According to PET-OMat-S (machine-learned potential), MnPd3PtNi3 in P-4m2 (remark: without LO-TO splitting) has a highest-frequency Γ mode without LO–TO splitting of 248 cm-1.